| Compound | Space group | Method | Width of hyperbolic range [eV] | Mean interband ε2 from 800 to 2500 nm |
|---|---|---|---|---|
| rhombohedral Rh3B2 | R-3c, #167 | r²SCAN | 0.00 | 48 |